First-principles data

Q: What does DFT (r2SCAN) give for the P_O defect in anatase (TiO2) (1-in-20 replacement)?
A: The ΔE_sub is 7.36 eV.

Task: estimate the optB86b-vdW result for the Zr_Ca defect in YCaS2 (P6_3/mmc) (1-in-8 replacement) (remark: doubtful: it includes the strain energy of another functional's geometry).
Answer: ΔE_sub 1.72 eV